amorphous La2Si2O7, reaction La-O + H2 → La-H + H-O of one molecule with one La-O bond, at one 2.36 Å bond picked for a low transition state and for a low product, with the attacked La bonded to 7 O, and the leaving O to 3 La at angles of 109° and 110° to the bond, before the molecule comes by r²SCAN+rVV10 (remark: a learned potential made the glass) -> Bader charge of the attacked La 2.18 e, Bader charge of the leaving O -1.33 e